DFT results

compound & system & functional & remark & electron barrier (interface that the polarization points away from) [eV] & electron barrier (interface that the polarization points toward) [eV] & hole barrier (interface that the polarization points away from) [eV] & hole barrier (interface that the polarization points toward) [eV] \\
\hline
a shorted capacitor of wurtzite Al0.67Sc0.33N (0001) on Pt(111) and under Zr-ended ZrN(111) & 8 cation planes thick, ordered alloy with zigzag chains of the rarer cation, fcc Pt and rock-salt ZrN strained to fit the film, abrupt single-domain model, polarized toward the top interface & LDA on r2SCAN+rVV10 geometries & the same calculation in HSE06 missed its lab check; a band edge may be pinned at the Fermi level & 1.34 & 0.19 & 1.13 & 2.28 \\
tetragonal (P4mm) BaTiO3(001) sandwiched between short-circuited V(001) electrodes & 17 cation planes thick, ending in BaO, bcc V strained to fit the film, started as one domain, polarity named as it started & RPBE on r2SCAN+rVV10 geometries & the same calculation in HSE06 missed its lab check; the electrode is strained by up to 5.9%; the film split into two opposed domains, so its polarization and field are only means; carriers spilled into the film in r2SCAN+rVV10, so barriers and fields reflect a pinned band edge, not the interface; rough, as the potential in the film isn't linear & -0.44 & -0.46 & 2.28 & 2.30 \\
IrO2(110)/PbTiO3(001)/IrO2(110) capacitor (P4mm film, O-terminated electrodes) under short-circuit conditions & 11 cation planes thick, ending in PbO, rutile IrO2 strained to fit the film, single domain & HSE06 band edges on the r2SCAN+rVV10 line-up & this method missed its lab check; an electrode reconstructed; an interface reacted & 1.82 & 1.43 & 1.11 & 1.49 \\
a shorted capacitor of polar (Pca21) Hf0.5Zr0.5O2 (001) between RuAl(110) electrodes & 8 cation planes thick, ordered alloy, CsCl-type RuAl strained to fit the film, abrupt single-domain model, polarization counted from cubic fluorite, with 1/2 O added and 1/2 H added for each outermost cation at its top interface, polarized toward the top interface & HSE06 band edges on the r2SCAN+rVV10 line-up & this method missed its lab check & 2.05 & 2.26 & 3.71 & 3.50 \\
a shorted capacitor of polar (Pca21) ZrO2 (001) between Pd(111) electrodes & 8 cation planes thick, fcc Pd strained to fit the film, abrupt single-domain model, polarization counted from cubic fluorite & RPBE on r2SCAN+rVV10 geometries & the same calculation in HSE06 missed its lab check; the electrode is strained by up to 5.9% & 1.92 & 2.56 & 2.01 & 1.37 \\
Pca2_1 HfO2(111) ferroelectric capacitor with V(111) electrodes under short-circuit boundary conditions & 6 cation planes thick, bcc V strained to fit the film, abrupt single-domain model, polarization counted from cubic fluorite & RPBE on r2SCAN+rVV10 geometries & the same calculation in HSE06 missed its lab check; an electrode reconstructed & 1.18 & 1.34 & 3.36 & 3.20 \\
a shorted capacitor of polar (Pca21) Hf0.5Zr0.5O2 (001) between Mo(110) electrodes & 8 cation planes thick, ordered alloy, bcc Mo strained to fit the film, abrupt single-domain model, polarization counted from cubic fluorite, with Sr in place of all the outermost cations and 1 O removed for each outermost cation at its top interface, polarized away from the top interface & PBEsol on r2SCAN+rVV10 geometries & the same calculation in HSE06 missed its lab check & 1.97 & 1.28 & 2.07 & 2.77 \\
a shorted capacitor of polar (Pca21) Hf0.5Zr0.5O2 (001) between Si-ended CoSi2(001) electrodes & 8 cation planes thick, ordered alloy, fluorite-type CoSi2 strained to fit the film, abrupt single-domain model, polarization counted from cubic fluorite, with 1/2 N added for each outermost cation at its top interface, polarized away from the top interface & r2SCAN+rVV10 & the same calculation in HSE06 missed its lab check; the electrode is strained by up to 5.1% & 1.19 & 1.53 & 3.38 & 3.05 \\
a shorted capacitor of polar (Pca21) Hf0.5Zr0.5O2 (001) on Ti-ended TiN(111) and under Ir(111) & 8 cation planes thick, ordered alloy, rock-salt TiN and fcc Ir strained to fit the film, abrupt single-domain model, polarization counted from cubic fluorite, polarized away from the top interface & r2SCAN+rVV10 & the same calculation in HSE06 missed its lab check; the top electrode is strained by up to 6.9%; the film became distorted at an interface & 2.10 & 0.48 & 2.45 & 4.07 \\